DFT results

SevenNet-l3i5 (machine-learned potential) gives ordered In0.5Ga0.5Te (P-6m2) (remark: doubtful: it includes the strain energy of another functional's geometry) a heat of formation of -0.33 eV/atom.